DFT results

* Ta3Nb5 (space group P4/mmm, #123): PBEsol+DMFT calculated E_gap 0.00 eV
* Ba2IrAgN (space group P4/mmm, #123), neutral Ba vacancy, 30 atoms/cell: HSE03 DOS within ~0.4 eV of EF 0.353 states/eV per atom
* Pt2CuAl (space group P4/mmm, #123), Na-for-Al substitution, 1-in-8 replacement: r2SCAN+D3(BJ)-ATM substitution energy E_sub 2.30 eV
* Ti6W3Co2Ni (space group Cmmm, #65): HSE (remark: doubtful: the cells may be in different spin or electronic states, so their differences needn't come from the stated change) cell volume per atom 14.5 Å³ per atom
* AuGaS2 (space group R-3m), (11-20) surface, 3.6 Å film: HSE calculated minimum vertical band gap 3.613 eV
* YNiF5 (space group C2/c, #15): GGA-PBEsol (remark: not the ground state; doubtful) effective mass of electrons 3.87 m_e
* EuFe4P12 (space group Im-3, #204), neutral P-on-Fe antisite, 34-site supercell, all Δμ = 0 relative to the elemental phases: r²SCAN (remark: doubtful: it includes the strain energy of another functional's geometry) defect formation energy 1.77 eV
* PtNi3Al4 (space group I4/mmm), (100) surface, 8.2 Å film: HISS calculated E_gap 0.00 eV
* Ba2AuCu3As4 (space group C222, #21), P-for-As substitution (site 1 of 3), 1-in-12 replacement: r²SCAN unit-cell edge length a 6.336 Å, cell length b 6.347 Å, cell parameter along the c axis 10.24 Å, average nearest-neighbor distance at the 4-coordinate dopant site 2.415 Å, relative change in mean atomic volume -0.593 %
* Ca2MgAu4Ga3 (space group P-4m2), neutral Au-on-Ga antisite (4-fold site), 30-atom cell: HSE DOS within ~0.4 eV of EF 0.363 states/eV per atom
* RhPt5In2 (space group Pbam, #55), neutral Rh-on-In antisite, 32-site supercell, all Δμ = 0 relative to the elemental phases: PET-OMat-S (machine-learned potential) defect formation energy 1.52 eV
* La5As4Bi (space group I4/mmm, #139), (110) slab, t_film = 9.3 Å: HSE E_vac − EF 3.79 eV
* La3Cu4P4 (space group Immm, #71), neutral Cu vacancy (4-fold site), 33 atoms/cell: r²SCAN DOS within ~0.4 eV of EF 0.369 states/eV per atom
* FeNi6 (space group I4/mmm, #139): MACE-MPA-0 (machine-learned potential) E_f -0.02 eV per atom
* CsKMg2As2 (space group P4mm, #99): HSE cell volume per atom 29.8 Å³ per atom
* MgScPt, (001) film, about 8 Å thick (on the ordered crystal's own axes), with Hf for the outermost Sc: HSE DOS within ~0.2 eV of EF 0.607 states/eV per atom